Simulation summary

InGaZnO4 (R3m) with Mn on 11.1% of the Ga sites (1.4×10²¹ cm⁻³), crystal with Ga and Zn in separate layers, periodic array of neutral dopants, at the undoped r2SCAN lattice, no spin-orbit coupling
functional: r2SCAN meta-GGA
remark: not checked against measurements; the valence band edge is ill-defined
mean energy of the minority-spin Mn d level in the conduction band above the valence band edge: 4.02 eV
lower edge of the minority-spin Mn d resonance in the conduction band relative to the valence band maximum: 3.74 eV
top of the minority-spin Mn d-derived conduction-band states, measured from the valence band maximum: 4.69 eV
fractional occupation of the conduction-band Mn d level in the minority spin channel: 0.0 %
fraction of the minority-spin Mn d conduction-band state localized on Mn: 74 %